alpha-cristobalite SiO2 (101) surface carrying 4.9 × 10¹⁴ NH2/cm², band of the Si-N stretch of NH2 bonded to Si (mixed with the motion of the slab's own bonds; one mode per cell) at the reacting site after the step N-H* + Hf(NEtMe)4 → N-Hf(NEtMe)3* + HNEtMe, slab model with a cell area of 1.6 nm² | r2SCAN+rVV10 (remark: such values missed their lab check in r2SCAN+rVV10; one of several forms of this termination; the product may have lower forms) | band position (harmonic approximation): 928 1/cm | ν̃_harm with H replaced by ²H: 878 1/cm